the reaction SiH3N(CH3)2* → N(CH3)2* + SiH3* on Ru/Si-terminated CsCl-type RuSi(110) precovered with 3.1 PF3 per nm², 0.97 nm² cell by harmonic transition-state theory on r2SCAN+rVV10//rev-vdW-DF2 (remark: the same calculation in rev-vdW-DF2 missed its lab check on clean surfaces' barriers; the surface itself rearranges; no saddle was found on the path; may be too fast, as any rise to the separated fragments isn't counted) => log10 of the forward rate constant in s⁻¹ (200 °C) 2.1, log10 of the forward rate constant in s⁻¹ (300 °C) 4.0, log10 of the forward rate constant in s⁻¹ (400 °C) 5.3, log10 of the reaction probability per collision from the gas (300 °C, if the layer doesn't block it) -0.1
Al7BN8 [Cm], Pt on Al's site, an ordered alloy, on the 4b site with 4 N neighbours at a mean 1.90 Å by DFT-HSE06 (remark: spin-orbit coupling matters here, and is left out; less sure for a partly filled d or f shell; a charge may not be stable; the host's gap may be too narrow) => transition level above valence band (-1/-2) 3.32 eV, transition level below conduction band (-1/-2) 1.73 eV, transition level above valence band (-2/-3) 3.45 eV, transition level below conduction band (-2/-3) 1.60 eV
hexagonal Ru [P6$_{3}$/mmc, hexagonal], substitutional Sb by optB86b-vdW on r2SCAN geometries (remark: not checked against measurements) => solution energy (against bulk Sb) 0.83 eV
Fe at the Σ5 (310)[001] symmetric tilt grain boundary in fcc Cu, substituting for Cu 2.7 Å from the boundary plane, one solute atom per 0.81 nm² by DFT-r2SCAN (remark: this method missed its lab check) => segregation energy from a substitutional site in bulk Cu (negative if bound) -0.04 eV
baddeleyite (ZrO$_{2}$), Al at the Zr position neighboring Sc at the Zr position, charge -1, spin 1/2, about C1 symmetry, nucleus: Zr with 7 O at 2.05 to 2.31 Å, 2.31 Å from the atom with the most spin by DFT-HSE06 (remark: this charge is never the stable one) => quadrupole coupling eQVzz/h of ⁹¹Zr -41.6 MHz, field-gradient asymmetry η 0.64, net spin on the atom (in its Voronoi cell) -0.011 electrons, net s spin on the atom (in its PAW sphere) -0.002 electrons, net p spin on the atom (in its PAW sphere) -0.001 electrons, net d spin on the atom (in its PAW sphere) -0.008 electrons
4.9 nm⁻² single-silanol α-cristobalite SiO$_{2}$(101) modified by 3.7 nm⁻² HCl, recoil ejection of H from the surface, kick along the outward normal to the H atom and not to its ligands, which has 1 H-Cl bond to the surface or its ligands and lies 0.40 Å below the highest atom, 1.63 nm² cell at 0 K by PBEsol on r2SCAN geometries (remark: not checked against measurements) => frozen-atom removal energy (to take neutral H far away with every atom frozen) 4.58 eV
N-doped tetragonal (P42/nmc) HfO$_{2}$ with N on 3.12% of anion sites and charge-compensating O vacancies on 1.56% of O sites, lattice-matched to the (001) plane of the polar phase at -2% biaxial strain, in its own lowest-energy orientation, Hf$_{32}$O$_{61}$N$_{2}$ supercell by DFT-PBEsol (remark: not checked against measurements; the tetragonal cell is distorted, and is tetragonal only on average) => mean optical permittivity 5.25
bare θ-TaN(0001), ending in Ta, surface Ta atom (bonded to H and 3 N; level with the adsorbate-free surface's top heavy atom) beside reacted MeOH (split into CH3O (on Ta) and H (on Ta)), surface coverage 1.12 nm⁻² by PBEsol ΔSCF on r2SCAN+rVV10 geometries (remark: its lab check passed, but had no case like this; the surface is metastable, as it has a lower form; its calibration, in a metal, may not carry over; other products may be lower) => core-level Ta 4f7/2 binding energy (from the Fermi level, calibrated to one measured line) 22.53 eV
amorphous mixed oxide of indium, gallium and zinc in the atomic proportions 1:3:2, O atom (bonded to 1 In, 1 Ga and 1 Zn; 3.08 Å from the defect) at an O vacancy (charge +2; the missing O was bonded to 2 In and 1 Ga; nearest metals In at 2.2 Å, Ga at 2.8 Å, In at 3.0 Å, Zn at 3.2 Å and Ga at 3.3 Å) by LAK on r2SCAN geometries (remark: such values missed their lab check; a learned potential made the glass) => quadrupole coupling C_Q of ¹⁷O 3.05 MHz
gas-phase reaction B(CH$_{3}$)$_{3}$ + CH$_{3}$OH → B(CH$_{3}$)$_{2}$(OCH$_{3}$) + CH$_{4}$ by ωB97X-D3(BJ) => activation entropy at 298 K and 1 bar (from separated reactants, singlet path) -179.7 J/(mol K), zero-point contribution to the activation enthalpy (from separated reactants, singlet path) 2.5 kJ/mol
rutile TiO2 with 1 Ga for Ti and 1 interstitial Li in 16 formula units, lowest arrangement found, stress-free, space group Cm, the ideal rutile cell's axes a ≤ b, single domain at 0 K and fixed strain by DFT (LDA) (remark: the same calculation in r2SCAN+rVV10 missed its lab check; the rutile cell can't hold a distortion that may lower it; undoped rutile TiO2 comes out much too soft) => mean static permittivity 104, static permittivity along a 84.3, static permittivity along b 91.2, static permittivity along c 137
bare AlN(10-10), C atom (bonded to 2 H, C and Al; one of 2 alike) of intact adsorbed AlEt3, coverage 1.08 per nm² by HSE06 ΔSCF on r2SCAN+rVV10 geometries (remark: not checked against measurements; partly dissociated, with a bond stretched by over 18%; at best metastable, as a reacted form is lower) => core-level C 1s binding-energy shift (relative to C bonded to 2 H, C and Al in gaseous AlEt3) -0.80 eV
clean silicon (001) 2×1 surface under an equibiaxial in-plane strain of +1.5%, neutral S atom on Si's site, 2.44 nm² surface cell by r2SCAN+rVV10 (remark: this method missed its lab check; includes a rearrangement of the surface; its electronic state is in doubt; may include the trapping of the dopant's carrier; the reference's carrier lies at the surface, so it depends on that one's depth) => segregation energy from the ninth atomic layer to the second atomic layer (negative if favourable) -1.12 eV, segregation energy from the ninth atomic layer to the third atomic layer (between the dimer rows) (negative if favourable) -0.23 eV, segregation energy from the ninth atomic layer to the fourth atomic layer (under a dimer row) (negative if favourable) -2.03 eV
bare Ir(111) surface, C atom (in C2H6Al; bonded to 3 H and Al, and to Ir of the surface) of the adsorbed product of the step AlHMe2 → AlMe2* + H*, surface coverage 0.98 nm⁻² by RPBE ΔSCF on r2SCAN+rVV10 geometries (remark: its lab check passed, but had no case like this; the product may have lower forms) => core-level C 1s binding energy (from the Fermi level, calibrated to one measured line) 283.68 eV
trigonal Ta$_{2}$C [P-3m1, trigonal], interstitial Cl atom, ground-state site, Cl displaces host C from its site, 6-fold Ta coordination, ejected C off the lattice by DFT-r2SCAN => vibrational energy ħω of Cl in the fixed host (lowest of three modes) 45 meV, vibrational energy ħω of Cl in the fixed host (middle of three modes) 47 meV, vibrational energy ħω of Cl in the fixed host (highest of three modes) 48 meV
monoclinic WO$_{3}$ [P2$_{1}$/c, monoclinic], interstitial Ar atom by DFT-HSE06 (remark: this charge state isn't settled) => distance from the Ar atom to its nearest neighbour, O (charge +1) 2.36 Å, distance from the Ar atom to its nearest neighbour, O (charge 0) 2.54 Å, distance from the Ar atom to its nearest neighbour, O (charge -2) 2.56 Å
the aqueous equilibrium [VO2(C2H4O2)(H2O)3]⁺ + C2H4O2 ⇌ [VO2(C2H4O2)2(H2O)2]⁺ + H2O, ligand, in any protonation state: acetate by ωB97M-V/SMD//B3LYP-D4 with 12 explicit outer waters plus a DLPNO-CCSD(T) correction found without them (remark: not checked against measurements, and ωB97M-V/SMD's mean absolute error on binding constants is 2.5 log units) => log10 of the equilibrium constant at 25 °C -3.2
reaction Cu(hfac)(cod)* → Cu(cyclo[CH2CH2CHCHCH2CHCHCH])(hfac)* + H* on Al-terminated θ-CuAl2(001) precovered with 15.9 Al per nm², 1.83 nm² cell, cod: 1,5-cyclooctadiene, hfac: hexafluoroacetylacetonate by RPBE//rev-vdW-DF2 (remark: the surface itself rearranges) => activation barrier from the adsorbed reactant 1.82 eV
Lu2Ni2In [Cmmm], with the a axis shorter than b by DFT-r2SCAN (remark: not checked against measurements) => ballistic conductance per area (across the (111) plane) 0.674 ×10¹⁵ S/m², ballistic conductance per area (mean over all planes) 0.564 ×10¹⁵ S/m²
decomposition of Si$_{3}$H$_{8}$* to SiH$_{3}$SiH$_{2}$SiH$_{2}$* + H* on Ni/Si-terminated NiSi(111) preloaded with 1.9 (EtCp)/nm², surface cell area 1.54 nm² by RPBE//rev-vdW-DF2 (remark: not checked against measurements) => reaction energy (each species adsorbed separately) -1.46 eV
Si, substitutional Zn neighboring the Si self-interstitial, total spin moment of 0 μB in the +2 charge state and 1 μB in the +1 charge state by DFT-r2SCAN (remark: it has rearranged away from the named sites) => mass-weighted displacement ΔQ between the charge states (+2/+1) 0.28 amu^½ Å, largest displacement of an atom between the charge states (+2/+1) 0.01 Å
wurtzite Al$_{0.67}$Sc$_{0.33}$N(0001) thin-film capacitor with its top and bottom Au(001) electrodes shorted together, MFM stack with abrupt interfaces, single-domain FE of 8 cation layers, lower-fraction cation in ordered zigzag chains, FCC gold strained to the FE lattice by RPBE on r2SCAN+rVV10 geometries (remark: the same calculation in HSE06 missed its lab check) => electron barrier (interface that the polarization points away from) 1.80 eV, electron barrier (interface that the polarization points toward) 1.21 eV, hole barrier (interface that the polarization points away from) 0.95 eV, hole barrier (interface that the polarization points toward) 1.54 eV
rhombohedral LaAlO3 [R-3c], N on O's site next to interstitial H, charge 0, C1 symmetry, atom: the defect's H, with 1 N and 2 La as neighbours by DFT-r2SCAN => single-atom (Einstein) wavenumber (stiffest axis, with all other atoms held) 3466 cm-1, single-atom (Einstein) wavenumber (middle axis, with all other atoms held) 1013 cm-1, single-atom (Einstein) wavenumber (softest axis, with all other atoms held) 650 cm-1
reaction Ni(CH$_{2}$CHCH$_{2}$)$_{2}$(g) + 3 Al(CH$_{3}$)$_{3}$(g) → NiAl(s) + 2 Al(CH$_{2}$CHCH$_{2}$)(CH$_{3}$)$_{2}$(g) + 5 CH$_{3}$(g), per Ni(CH$_{2}$CHCH$_{2}$)$_{2}$ consumed by r2SCAN+rVV10//rev-vdW-DF2 (remark: this method missed its lab check, putting depositions too far uphill) => electronic reaction energy 5.86 eV, reaction free energy with each gas at 1 bar (200 °C) 3.59 eV, reaction free energy with each gas at 1 bar (300 °C) 3.20 eV, reaction free energy with each gas at 1 bar (400 °C) 2.80 eV
amorphous mixed oxide of indium, gallium and zinc in the atomic proportions 1:1:2, Ga atom (bonded to 4 O at 1.83 to 1.91 Å) (the higher in coupling of 2 such), sample 8, generated by quenching, no defect introduced by r2SCAN with semicore states (remark: such values missed their lab check; a learned potential made the glass) => quadrupole coupling C_Q of ⁷¹Ga -8.3 MHz
hydroxylated (0001) surface of α-Al$_{2}$O$_{3}$ at a bridging OH coverage of 15.3 nm⁻², band of the antisymmetric Si-C stretch of CH3 bonded to Si (mixed with the Al-O stretch of OH bonded to two Al; rock of CH3 bonded to Si; 2 modes per cell) at the reacting site before the step O-SiMe3* + AlMe3 → O-AlMe2* + SiMe4 (earlier: SiMe3(NMe2) binds at O-H and loses NMe2 as HNMe2), cell area 1.4 nm² by r2SCAN+rVV10 (remark: not checked against measurements) => infrared intensity (per cell, field normal to the surface) 16 km/mol
the reaction CH3O* → CH3* + O* on Al/Cu-terminated η2-CuAl(001) (axes b < c < a) by rev-vdW-DF2 => C-O distance in the transition state (breaking bond) 2.35 Å, magnitude of the transition state's imaginary frequency (rigid slab) 257 cm-1, net Bader charge on the adsorbate in the transition state -1.45 e, zero-point correction to the forward barrier -0.17 eV
cubic Al$_{2}$Au [Fm-3m, cubic], freestanding 0.5-nm-thick (100)-oriented thin film, 3-atomic-layer slab with two Al-terminated surfaces by DFT-r2SCAN => relaxed interlayer spacing (layers 1 and 2 from the top) 1.515 Å, relaxed interlayer spacing (layers 2 and 3 from the top) 1.515 Å
bare Rh(111) surface, surface Rh atom (bonded to 9 Rh, and to Mo of the adsorbate; 0.1 Å below the adsorbate-free surface's top heavy atom) beside intact adsorbed MoCl5, surface coverage 1.01 nm⁻² by r2SCAN on r2SCAN+rVV10 geometries (remark: includes a rearrangement of the slab) => Bader charge of Rh (ground state) -0.10 e, Bader charge of Rh (with the core hole, counting its charge) -0.20 e
isolated Ti atom on suspended defect-free single-layer h-BN, strained 6% biaxially in tension by rev-vdW-DF2 on r2SCAN+rVV10 geometries (remark: the same calculation in r2SCAN+rVV10 missed its lab check) => binding energy (at its deepest site, against the free atom, positive if bound) 1.24 eV, energy relative to the free atom (at the transition state for passing through) 1.70 eV
reaction HfCpCl3* + SiCl3* → HfCpCl2* + SiCl4* on Si-terminated HfSi(210) (axes b < c < a) by RPBE//rev-vdW-DF2 => activation barrier from the separately adsorbed reactants 1.46 eV
amorphous phase of InGaZnO$_{4}$, reaction Zn-O + CH3OH → Zn-OCH3 + H-O of one molecule with one Zn-O bond, at one 1.99 Å bond picked for a low product, with the attacked Zn bonded to 5 O, and the leaving O to 1 Ga, 2 Zn and 1 In at angles of 88°, 104° and 137° to the bond by r2SCAN+rVV10 (remark: a learned potential made the glass; other bonds change too; the molecule splits at another bond first; the attacked bond doesn't fully break) => zero-point correction to the reaction energy (from the free gas and the empty glass) 0.08 eV